DFT results

| Crystal | Symmetry | Method | Density of states within about 0.2 eV of the Fermi level [states/eV per atom] | Mean Fermi velocity [10⁵ m/s] |
|---|---|---|---|---|
| HfPd$_{2}$Cu | P4/mmm, no. 123 | TPSS | 0.892 | 2.638 |